First-principles data

Within r²SCAN, the vacancy-silicon pair (V<sub>O</sub>–Si<sub>Ge</sub>) in rutile GeO<sub>2</sub> is found to have a lowest energy found relative to the nearest pair (charge +2, 3.35 Å apart) of 0.22 eV, a lowest energy found relative to the nearest pair (charge +2, 3.45 Å apart) of 0.33 eV, a lowest energy found relative to the nearest pair (charge +2, 3.93 Å apart) of 0.20 eV, a lowest energy found relative to the nearest pair (charge +2, 4.33 Å apart) of 0.23 eV and a lowest energy found relative to the nearest pair (charge +2, 4.41 Å apart) of 0.27 eV. Within r²SCAN, F on O's site next to Hf on Zr's site in monoclinic ZrO2 (P21/c) is found to have a lowest energy found relative to the nearest pair (charge +1, 4.91 Å apart) of -0.01 eV and a lowest energy found relative to the nearest pair (charge +1, 5.02 Å apart) of 0.00 eV. Within r²SCAN, N on Si's site next to a vacancy of Si in diamond cubic Si (Fd-3m) is found to have a lowest energy found relative to the nearest pair (charge +1, 3.85 Å apart) of 1.76 eV, a lowest energy found relative to the nearest pair (charge +1, 4.52 Å apart) of 1.77 eV and a lowest energy found relative to the nearest pair (charge +1, 5.45 Å apart) of 2.09 eV. Al on Zn's site next to In on Zn's site in zinc-blende ZnSe (F-43m) was studied in r²SCAN, where its lowest energy found relative to the nearest pair (charge +2, 5.67 Å apart) equals -0.10 eV. The silicon-sulfur pair (Si<sub>As</sub>–S<sub>As</sub>) in zinc-blende GaAs (F-43m) was studied in r²SCAN, where its lowest energy found relative to the nearest pair (charge 0, 5.67 Å apart) equals 0.09 eV. The zirconium-germanium pair (Zr<sub>Al</sub>–Ge<sub>Al</sub>) in wurtzite AlN (P6<sub>3</sub>mc) was studied in r²SCAN, where its lowest energy found relative to the nearest pair (charge +2, 4.37 Å apart) equals -0.20 eV. Al on Mg's site next to N on O's site in MgO (Fm-3m) was studied in r²SCAN, where its lowest energy found relative to the nearest pair (charge 0, 3.64 Å apart) equals 0.54 eV and its lowest energy found relative to the nearest pair (charge 0, 4.7 Å apart) equals 0.50 eV. The vacancy-yttrium pair (V<sub>F</sub>–Y<sub>Ca</sub>) in cubic CaF<sub>2</sub> was studied in r²SCAN, where its lowest energy found relative to the nearest pair (charge +2, 4.51 Å apart) equals -0.20 eV. The strontium-fluorine pair (Sr<sub>La</sub>–F<sub>O</sub>) in rhombohedral perovskite LaAlO<sub>3</sub> was studied in r²SCAN, where its lowest energy found relative to the nearest pair (charge 0, 4.56 Å apart) equals 0.10 eV, its lowest energy found relative to the nearest pair (charge 0, 4.64 Å apart) equals 0.11 eV, its lowest energy found relative to the nearest pair (charge 0, 4.65 Å apart) equals 0.11 eV and its lowest energy found relative to the nearest pair (charge 0, 4.74 Å apart) equals 0.11 eV. Within r²SCAN, the tin-silicon pair (Sn<sub>In</sub>–Si<sub>Ga</sub>) in monoclinic InGaZnO<sub>4</sub> (P2/m) (chemically ordered alloy) is found to have a lowest energy found relative to the nearest pair (charge +2, 4.9 Å apart) of -0.10 eV and a lowest energy found relative to the nearest pair (charge +2, 4.91 Å apart) of -0.08 eV. Within r²SCAN, the carbon-carbon pair (C<sub>As</sub>–C<sub>As</sub>) in CuAu-I ordered In<sub>0.5</sub>Ga<sub>0.5</sub>As (P-4m2) (chemically ordered alloy) is found to have a lowest energy found relative to the nearest pair (charge -2, 5.87 Å apart) of -0.08 eV and a lowest energy found relative to the nearest pair (charge -2, 5.92 Å apart) of -0.08 eV. Within r²SCAN, the carbon-boron pair (C<sub>Si</sub>–B<sub>Ge</sub>) in zinc-blende Si<sub>0.5</sub>Ge<sub>0.5</sub> (chemically ordered alloy) (remark: B_Ge–C_Si(-1) can rearrange into a lower defect) is found to have a lowest energy found relative to the nearest pair (charge -1, 4.6 Å apart) of -0.63 eV. Within r²SCAN, the titanium-gallium pair (Ti<sub>Si</sub>–Ga<sub>Si</sub>) in 4H-SiC is found to have a lowest energy found relative to the nearest pair (charge -1, 4.36 Å apart) of 0.04 eV. The magnesium-beryllium pair (Mg<sub>B</sub>–Be<sub>B</sub>) in c-BN was studied in r²SCAN, where its lowest energy found relative to the nearest pair (charge -2, 3.61 Å apart) equals -0.22 eV. Within r²SCAN, the nitrogen-calcium pair (N<sub>O</sub>–Ca<sub>Al</sub>) in corundum (Al<sub>2</sub>O<sub>3</sub>) is found to have a lowest energy found relative to the nearest pair (charge -2, 3.22 Å apart) of -0.81 eV, a lowest energy found relative to the nearest pair (charge -2, 3.43 Å apart) of -0.96 eV, a lowest energy found relative to the nearest pair (charge -2, 3.56 Å apart) of -0.69 eV, a lowest energy found relative to the nearest pair (charge -2, 3.86 Å apart) of -0.60 eV, a lowest energy found relative to the nearest pair (charge -2, 4.16 Å apart) of -0.47 eV and a lowest energy found relative to the nearest pair (charge -2, 4.33 Å apart) of -0.65 eV. The gallium-chlorine pair (Ga<sub>Cd</sub>–Cl<sub>Te</sub>) in sphalerite-type CdTe was studied in r²SCAN, where its lowest energy found relative to the nearest pair (charge +2, 5.44 Å apart) equals -0.26 eV.